DFT results

Compound & Space group & Method & Result \\
\hline
tetragonal AgAu4Zn5 & P4/mmm, #123 & r²SCAN & interband contribution to ε2 at 0.5 eV 47; interband contribution to ε2 at 0.75 eV 23; interband contribution to ε2 at 1 eV 8.1; interband contribution to ε2 at 1.25 eV 4.6; interband contribution to ε2 at 1.5 eV 3.4; interband contribution to ε2 at 2 eV 9.0 \\
monoclinic Mg3Ru5P4 & Pm, #6 & r²SCAN & interband contribution to ε2 at 0.5 eV 38; interband contribution to ε2 at 0.75 eV 34; interband contribution to ε2 at 1 eV 32; interband contribution to ε2 at 1.25 eV 27; interband contribution to ε2 at 1.5 eV 22; interband contribution to ε2 at 2 eV 20 \\
trigonal BaAg3Sb2 & P-3m1, #164 & r²SCAN+rVV10 & interband contribution to ε2 at 0.5 eV 41; interband contribution to ε2 at 0.75 eV 15; interband contribution to ε2 at 1 eV 5.9; interband contribution to ε2 at 1.25 eV 4.2; interband contribution to ε2 at 1.5 eV 7.7; interband contribution to ε2 at 2 eV 8.8 \\
tetragonal Mg2Sb & P4/nmm, #129 & r²SCAN & interband contribution to ε2 at 0.5 eV 12; interband contribution to ε2 at 0.75 eV 12; interband contribution to ε2 at 1 eV 16; interband contribution to ε2 at 1.25 eV 15; interband contribution to ε2 at 1.5 eV 10; interband contribution to ε2 at 2 eV 14 \\
cubic YMgPdIn & F-43m, #216 & r²SCAN & interband contribution to ε2 at 3 eV 13; interband contribution to ε2 at 5 eV 10 \\
HfTi2PtN & P4/mmm & r²SCAN & interband contribution to ε2 at 3 eV 13; interband contribution to ε2 at 5 eV 11 \\
SrMg6Ag2 & P4/mmm & r²SCAN & interband contribution to ε2 at 0.5 eV 107; interband contribution to ε2 at 0.75 eV 44; interband contribution to ε2 at 1 eV 35; interband contribution to ε2 at 1.25 eV 22; interband contribution to ε2 at 1.5 eV 14; interband contribution to ε2 at 2 eV 12 \\
YCo2Ga & R-3m & r²SCAN & interband contribution to ε2 at 0.5 eV 38; interband contribution to ε2 at 0.75 eV 24; interband contribution to ε2 at 1 eV 23; interband contribution to ε2 at 1.25 eV 22; interband contribution to ε2 at 1.5 eV 20; interband contribution to ε2 at 2 eV 18 \\
Sc4SnSe3 & I4/mmm & r²SCAN & interband contribution to ε2 at 0.5 eV 13; interband contribution to ε2 at 0.75 eV 6.1; interband contribution to ε2 at 1 eV 6.6; interband contribution to ε2 at 1.25 eV 6.6; interband contribution to ε2 at 1.5 eV 8.0; interband contribution to ε2 at 2 eV 11 \\
tetragonal Sc2TiZnO & P4/mmm, #123 & r²SCAN & interband contribution to ε2 at 0.5 eV 35; interband contribution to ε2 at 0.75 eV 27; interband contribution to ε2 at 1 eV 24; interband contribution to ε2 at 1.25 eV 24; interband contribution to ε2 at 1.5 eV 21; interband contribution to ε2 at 2 eV 23 \\
Ca6Ag5Au & Cmmm & r²SCAN & interband contribution to ε2 at 0.5 eV 9.5; interband contribution to ε2 at 0.75 eV 3.5; interband contribution to ε2 at 1 eV 3.3; interband contribution to ε2 at 1.25 eV 5.0; interband contribution to ε2 at 1.5 eV 6.3; interband contribution to ε2 at 2 eV 8.2 \\
monoclinic CuAuTe2 & C2/m, #12 & r²SCAN+rVV10 & interband contribution to ε2 at 3 eV 8.2; interband contribution to ε2 at 5 eV 9.2 \\
monoclinic Ni8P2S & C2/m, #12 & r²SCAN & interband contribution to ε2 at 3 eV 11; interband contribution to ε2 at 5 eV 6.1 \\
La5SnSe4 & I4/m & r²SCAN+rVV10 & interband contribution to ε2 at 0.5 eV 20; interband contribution to ε2 at 0.75 eV 6.1; interband contribution to ε2 at 1 eV 2.8; interband contribution to ε2 at 1.25 eV 2.5; interband contribution to ε2 at 1.5 eV 5.2; interband contribution to ε2 at 2 eV 6.6 \\
rhombohedral CsGa7 & R-3m, #166 & r²SCAN & interband contribution to ε2 at 3 eV 21; interband contribution to ε2 at 5 eV 4.8 \\
orthorhombic ScHfAg6 & Pmm2, #25 & r²SCAN & interband contribution to ε2 at 0.5 eV 70; interband contribution to ε2 at 0.75 eV 38; interband contribution to ε2 at 1 eV 27; interband contribution to ε2 at 1.25 eV 20; interband contribution to ε2 at 1.5 eV 16; interband contribution to ε2 at 2 eV 17 \\
tetragonal Ti2Ni5Cu & I4/mmm, #139 & r²SCAN & interband contribution to ε2 at 3 eV 23; interband contribution to ε2 at 5 eV 7.7 \\
orthorhombic Yb2CdSb2 & Cmc21, #36 & r²SCAN+rVV10 & interband contribution to ε2 at 3 eV 20; interband contribution to ε2 at 5 eV 7.4 \\
orthorhombic Sr3Ni6As2P4 & Immm, #71 & r²SCAN & interband contribution to ε2 at 0.5 eV 61; interband contribution to ε2 at 0.75 eV 37; interband contribution to ε2 at 1 eV 21; interband contribution to ε2 at 1.25 eV 12; interband contribution to ε2 at 1.5 eV 9.2; interband contribution to ε2 at 2 eV 5.6 \\
tetragonal Sr2Pd4GaAs3 & P-4m2, #115 & r²SCAN & interband contribution to ε2 at 3 eV 4.4; interband contribution to ε2 at 5 eV 6.3 \\
monoclinic Ca3Cu7Si4 & C2/m, #12 & r²SCAN & interband contribution to ε2 at 0.5 eV 50; interband contribution to ε2 at 0.75 eV 24; interband contribution to ε2 at 1 eV 21; interband contribution to ε2 at 1.25 eV 20; interband contribution to ε2 at 1.5 eV 18; interband contribution to ε2 at 2 eV 18 \\
NiBe & Pm-3m & r²SCAN & interband contribution to ε2 at 3 eV 9.9; interband contribution to ε2 at 5 eV 5.3 \\
cubic ScAg2Zn & F-43m, #216 & r²SCAN & interband contribution to ε2 at 3 eV 7.3; interband contribution to ε2 at 5 eV 7.8 \\
hexagonal ScAg4In & P6/mmm, #191 & r²SCAN & interband contribution to ε2 at 3 eV 12; interband contribution to ε2 at 5 eV 4.9 \\
orthorhombic LaMg14Al & Amm2, #38 & r²SCAN & interband contribution to ε2 at 0.5 eV 148; interband contribution to ε2 at 0.75 eV 98; interband contribution to ε2 at 1 eV 78; interband contribution to ε2 at 1.25 eV 54; interband contribution to ε2 at 1.5 eV 34; interband contribution to ε2 at 2 eV 16 \\
tetragonal MoRh6In & P4/mmm, #123 & r²SCAN & interband contribution to ε2 at 3 eV 23; interband contribution to ε2 at 5 eV 6.3 \\
monoclinic Ca2Ag3Au & Cm, #8 & r²SCAN & interband contribution to ε2 at 3 eV 3.9; interband contribution to ε2 at 5 eV 4.4 \\
Ga5Sn & Cmmm & r²SCAN & interband contribution to ε2 at 3 eV 6.0; interband contribution to ε2 at 5 eV 1.2 \\
monoclinic Hf2Co & C2/m, #12 & r²SCAN & interband contribution to ε2 at 3 eV 18; interband contribution to ε2 at 5 eV 8.5 \\
monoclinic SbN2Se2 & C2/m, #12 & r²SCAN+rVV10 & interband contribution to ε2 at 3 eV 10; interband contribution to ε2 at 5 eV 9.3 \\
Sr2MgAu3Sb4 & P-4m2 & r²SCAN+rVV10 & interband contribution to ε2 at 3 eV 17; interband contribution to ε2 at 5 eV 6.4 \\
orthorhombic Ti4VB6 & Cmmm, #65 & r²SCAN & interband contribution to ε2 at 0.5 eV 43; interband contribution to ε2 at 0.75 eV 36; interband contribution to ε2 at 1 eV 30; interband contribution to ε2 at 1.25 eV 31; interband contribution to ε2 at 1.5 eV 26; interband contribution to ε2 at 2 eV 17 \\